Q: What does PBEsol ΔSCF on r2SCAN+rVV10 geometries give for a surface F atom (bonded to Hf; 0.4 Å below the adsorbate-free surface's top heavy atom) beside intact adsorbed N2H4 on fluorinated monoclinic HfO2(-111) with a surface F density of 18.3 × 10¹⁴ cm⁻² (coverage 0.76 per nm²) (remark: its lab check passed, but had no case like this; the surface is metastable, as it has a lower form; a bond of the surface opens)?
A: The BE(F 1s) relative to E_vac of the surface prior to adsorption (single-line experimental calibration) is 691.08 eV.